thallium calcium chloride (Cmcm) was studied in r2SCAN+rVV10, where its average Bader charge of Tl equals 0.76 e, its average Bader charge of Ca equals 1.59 e and its average Bader charge of Cl equals -0.78 e.
KCeCoF₆ (P-31c) was studied in r2SCAN+U, where its average Bader charge of K equals 0.91 e, its average Bader charge of Ce equals 2.33 e, its average Bader charge of Co equals 1.54 e and its average Bader charge of F equals -0.80 e.
Within r²SCAN, Nb3Si(PO4)6 (R3) is found to have an average Bader charge of Nb of 2.92 e, an average Bader charge of Si of 3.41 e, an average Bader charge of P of 3.93 e and an average Bader charge of O of -1.49 e.
CaY₂Pd₉ (P4/mmm) was studied in r²SCAN, where its average Bader charge of Ca equals 1.33 e, its average Bader charge of Y equals 1.74 e and its average Bader charge of Pd equals -0.53 e.
Within r²SCAN, WFe₅Al₄ (P4/mmm) is found to have an average Bader charge of W of 0.13 e, an average Bader charge of Fe of -1.22 e and an average Bader charge of Al of 1.49 e.
LaAuAl₅ (P4/mmm) was studied in r²SCAN, where its average Bader charge of La equals 0.93 e, its average Bader charge of Au equals -3.68 e and its average Bader charge of Al equals 0.55 e.
Within r²SCAN, CaRh₂Al₁₀ (Cmcm) is found to have an average Bader charge of Ca of 1.31 e, an average Bader charge of Rh of -4.59 e and an average Bader charge of Al of 0.79 e.
BiSb₃Te₆ (Cm) was studied in r2SCAN+rVV10, where its average Bader charge of Bi equals 0.76 e, its average Bader charge of Sb equals 0.60 e and its average Bader charge of Te equals -0.43 e.
Within r²SCAN, TaSbO₄ (Pnna) is found to have an average Bader charge of Ta of 3.06 e, an average Bader charge of Sb of 2.04 e and an average Bader charge of O of -1.27 e.
Sc₁₂Co₆Si (Im-3) was studied in r²SCAN, where its average Bader charge of Co equals -1.89 e and its average Bader charge of Si equals -2.49 e.
Within r2SCAN+rVV10, 3R-MoSeS (R3m) is found to have an average Bader charge of Mo of 1.19 e, an average Bader charge of Se of -0.49 e and an average Bader charge of S of -0.70 e.
Within r²SCAN, Sr₂Zn₅Si (Cmcm) is found to have an average Bader charge of Sr of 1.34 e, an average Bader charge of Zn of -0.32 e and an average Bader charge of Si of -1.09 e.
Within r²SCAN, Ca₃Ni₄In₂ (C2/m) is found to have an average Bader charge of Ca of 1.34 e, an average Bader charge of Ni of -0.81 e and an average Bader charge of In of -0.39 e.
CaYGa₂ (Amm2) was studied in r²SCAN, where its average Bader charge of Ca equals 1.35 e, its average Bader charge of Y equals 1.57 e and its average Bader charge of Ga equals -1.46 e.
Ca₂YAg₉ (R-3m) was studied in r²SCAN, where its average Bader charge of Ca equals 1.37 e, its average Bader charge of Y equals 1.72 e and its average Bader charge of Ag equals -0.49 e.
BaPt₂Ga₂ (Fddd) was studied in r²SCAN, where its average Bader charge of Ba equals 1.36 e, its average Bader charge of Pt equals -1.11 e and its average Bader charge of Ga equals 0.43 e.
RbPbInCl₆ (P-31c) was studied in r2SCAN+rVV10, where its average Bader charge of Rb equals 0.88 e, its average Bader charge of Pb equals 1.35 e, its average Bader charge of In equals 1.76 e and its average Bader charge of Cl equals -0.66 e.
(O₂)PtF₆ (R-3) was studied in r2SCAN+rVV10, where its average Bader charge of Pt equals 2.41 e, its average Bader charge of O equals 0.22 e and its average Bader charge of F equals -0.48 e.
Na₃BiO₄ (P2/c) was studied in r²SCAN, where its average Bader charge of Na equals 0.87 e, its average Bader charge of Bi equals 2.48 e and its average Bader charge of O equals -1.27 e.
TiAuB (Cmcm) was studied in r²SCAN, where its average Bader charge of Ti equals 1.53 e, its average Bader charge of Au equals -0.65 e and its average Bader charge of B equals -0.89 e.
Within r²SCAN, Ba2GaHP4O14 (P-1) is found to have an average Bader charge of Ba of 1.71 e, an average Bader charge of Ga of 2.12 e, an average Bader charge of H of 0.68 e, an average Bader charge of P of 3.88 e and an average Bader charge of O of -1.55 e.
Within r²SCAN, Zr₂RuGa₃ (P6₃/mmc) is found to have an average Bader charge of Zr of 1.28 e, an average Bader charge of Ru of -1.35 e and an average Bader charge of Ga of -0.40 e.
Zr₆RuAs₂ (P-62m) was studied in r²SCAN, where its average Bader charge of Zr equals 1.02 e, its average Bader charge of Ru equals -2.39 e and its average Bader charge of As equals -1.87 e.
Within r²SCAN, Li₆TeS₂ (I4/mmm) is found to have an average Bader charge of Li of 0.88 e, an average Bader charge of Te of -1.73 e and an average Bader charge of S of -1.77 e.